Na3Sc2PuSe6 [C2/m] by r2SCAN meta-GGA -> energy above hull (E_hull) 11 meV/atom, cohesive energy 4.29 eV/atom, density ρ 4.99 g/cm^3, energy of formation including the spin-orbit interaction -1.809 eV/atom